Simulation summary

| Formula | Space group | System | observed | Theory | Remark | Result |
|---|---|---|---|---|---|---|
| cubic MnSi$_{2}$ | Fm$\bar{3}$m | - | - | HSE06 hybrid DFT | - | electronic density of states near the Fermi level (within about 0.2 eV) 0.485 states/eV per atom; spin polarization P close to the Fermi level -61.99 %; single-crystal elastic constant C11 -56.85 GPa; single-crystal elastic constant C12 134.9 GPa; single-crystal elastic constant C44 -24.32 GPa; maximum spin magnetic moment on a single atom 2.594 μ_B |
| tetragonal Mo$_{5}$GeSi$_{4}$ | P4/mmm | - | - | DFT-LDA | doubtful | electronic density of states near the Fermi level (within about 0.2 eV) 1.081 states/eV per atom |
| orthorhombic TaRu$_{4}$Al$_{3}$ | Pmmm | - | - | DFT (PBEsol) | - | electronic density of states near the Fermi level (within about 0.2 eV) 0.579 states/eV per atom; isotropic shear modulus μ (Hill approximation) 116.3 GPa; Young's modulus (Voigt–Reuss–Hill average) 299.4 GPa; Poisson's ratio (Voigt–Reuss–Hill average) 0.286; polycrystalline longitudinal sound velocity 6.232 km/s; polycrystalline shear wave velocity 3.409 km/s |
| hexagonal MoAl$_{5}$ | P$\bar{6}$2m | - | - | HSE06 hybrid DFT | - | electronic density of states near the Fermi level (within about 0.2 eV) 0.440 states/eV per atom |
| tetragonal SnGe$_{7}$C$_{2}$ | I$\bar{4}$m2 | ε$_{biax}$ = +2% in the (100) plane | - | vdW-DF3-opt1 | doubtful | electronic density of states near the Fermi level (within about 0.2 eV) 0.243 states/eV per atom |
| tetragonal NiRh$_{4}$Al$_{5}$ | P4/m | - | - | HSE12s+SOC | - | electronic density of states near the Fermi level (within about 0.2 eV) 0.246 states/eV per atom |
| tetragonal TiAgGa | P4/nmm | - | - | r2SCAN meta-GGA | - | electronic density of states near the Fermi level (within about 0.2 eV) 0.653 states/eV per atom; direction-averaged ω$_{p}$ 3.628 eV; intraband plasma frequency ω$_{p}$ (E ∥ ab) 3.882 eV; intraband plasma energy for polarisation parallel to the c axis 3.058 eV; mean ρ$_{0}$ × λ over crystal directions 13.94 10⁻¹⁶ Ω m²; ρλ figure of merit for basal-plane transport 11.97 10⁻¹⁶ Ω m² |
| Zr3S3Se2Te | P3m1 | - | - | rVV10 | - | electronic density of states near the Fermi level (within about 0.2 eV) 0.224 states/eV per atom; isotropic shear modulus μ (Hill approximation) 21.29 GPa; Young's modulus (Voigt–Reuss–Hill average) 53.19 GPa; single-crystal elastic constant C11 104.2 GPa; single-crystal elastic constant C12 23.56 GPa; single-crystal elastic constant C13 12.62 GPa |
| tetragonal CaCdCu | P4/nmm | - | - | HSE06 hybrid DFT | - | electronic density of states near the Fermi level (within about 0.2 eV) 0.519 states/eV per atom |
| tetragonal Ta$_{2}$V$_{2}$WFe | P4mm | - | - | r2SCAN+rVV10 | doubtful | electronic density of states near the Fermi level (within about 0.2 eV) 0.669 states/eV per atom; maximum spin magnetic moment on a single atom 1.994 μ_B |
| cubic NbRu$_{2}$Al | Fm$\bar{3}$m | uniaxial [001] strain of -0.8% | - | DFT (PBEsol) | - | electronic density of states near the Fermi level (within about 0.2 eV) 0.083 states/eV per atom; ΔE vs. the undeformed cell 0.992 meV/atom; applied uniaxial stress (σ > 0 for tension) -2.779 GPa |
| tetragonal AgZr$_{2}$Al | P4/mmm | - | - | DFT (PBEsol) | - | electronic density of states near the Fermi level (within about 0.2 eV) 0.784 states/eV per atom; avg. Fermi velocity v$_{F}$ 3.694 10⁵ m/s; isotropic shear modulus μ (Hill approximation) 50.06 GPa; Young's modulus (Voigt–Reuss–Hill average) 131.0 GPa; single-crystal elastic constant C11 149.9 GPa; single-crystal elastic constant C12 88.09 GPa |
| TaNbV3 | Cm | at 12 GPa | - | r2SCAN meta-GGA | - | electronic density of states near the Fermi level (within about 0.2 eV) 1.387 states/eV per atom |
| L12 Cu$_{3}$Ag | - | - | - | r2SCAN meta-GGA | - | electronic density of states near the Fermi level (within about 0.2 eV) 0.298 states/eV per atom; direction-averaged ω$_{p}$ 8.556 eV; mean ρ$_{0}$ × λ over crystal directions 7.720 10⁻¹⁶ Ω m² |
| L12-ordered CoPt$_{3}$ | - | shear strain of +1.2% between the [110] and [001] directions | unstrained CoPt3 (Cu3Au type, Pm-3m): ordered moment 1.64 μB (for Co, atomically ordered) | DFT-LDA | - | electronic density of states near the Fermi level (within about 0.2 eV) 1.359 states/eV per atom; avg. Fermi velocity v$_{F}$ 3.303 10⁵ m/s; spin polarization P close to the Fermi level -37.93 %; maximum spin magnetic moment on a single atom 1.724 μ_B; ΔE vs. the undeformed cell 0.843 meV/atom; tangential stress 1.648 GPa |
| tetragonal Ir$_{4}$GeSi | P4/mmm | keeping the Ni$_{4}$GeSi lattice | - | MS-PBEl | - | electronic density of states near the Fermi level (within about 0.2 eV) 0.601 states/eV per atom |